DFT results

In the lab, NiSi (Pnma) shows a work function of 4.7 eV.
Task: estimate the LDA result for B20 nickel monosilicide(001) surface (P213) (8.9 Å thin film).
Answer: work function 5.0 eV

Task: estimate the PBEsol result for the (0001) surface of alpha-Zr (P63/mmc) (12.9 Å film).
Answer: density of states within about 0.2 eV of the Fermi level 1.240 states/eV per atom

Task: estimate the PBEsol result for the neutral H interstitial in ZnMg2O3 (P-3m1) (48-atom simulation cell, with respect to the elemental phases).
Answer: formation energy 2.8 eV

Measurements on GaN (F-43m) find a = 4.52 Å (3C, 298 K) and a density of 6.095 g/cm³ (zincblende).
Q: What does PBE give for cubic gallium mononitride?
A: The lattice constant a is 4.547 Å, the density is 5.917 g/cm³, the mean distance to the nearest neighbour is 1.969 Å and the mean distance from Ga to its 4 nearest neighbours is 1.969 Å.

Task: estimate the LDA result for a slab cut parallel to the (0001) plane of elemental thallium (approx. thickness 14 Å, Cd instead of the outermost Tl).
Answer: computed band gap 0.0 eV

Q: What does rVV10 give for WIr2 (Fd-3m) (remark: doubtful: it includes the strain energy of another functional's geometry)?
A: The formation energy is 0.4 eV per atom.

Task: estimate the PBE result for the (110) surface of C (Fd-3m) (11.4 Å film, hydrogen-capped).
Answer: ionization energy 3.1 eV

Experiment gives CdTe (P63mc) a = 4.57, c = 7.47 Å (wurtzite, 298 K) and a density of 5.9 g/cm³ (wurtzite, 300 K).
Task: estimate the PBE result for wurtzite cadmium(II) telluride.
Answer: lattice constant a 4.675 Å, lattice constant c 7.666 Å, density 5.493 g/cm³, mean distance to the nearest neighbour 2.866 Å and shortest distance between two atoms 2.866 Å

Task: estimate the r2SCAN result for a two-dimensional crystal of ordered Zr0.5Ti0.5Te2 (P2/m) (2 ML).
Answer: work function 5.0 eV

Task: estimate the PET-OMat-S (machine-learned potential) result for As substituting for Sb in zinc-blende GaSb (F-43m) (1 in 16).
Answer: substitution energy -0.3 eV

Task: estimate the PET-OMat-S (machine-learned potential) result for a neutral vacant Bi site (site 1 of 2) in GeBi2Se2Te2 (R3m) (28-atom simulation cell, with respect to the elemental phases) (remark: doubtful: it includes the strain energy of another functional's geometry).
Answer: formation energy 1.5 eV

As measured, AlN (P63mc) has an ionisation energy of 9.5 eV (air-exposed epitaxial film, unchanged after sputter and anneal, synchrotron ARUPS).
Q: What does PBE0@PBE give for cubic aluminium nitride(110) surface (F-43m) (9.3 Å thin film)?
A: The ionization energy is 7.0 eV.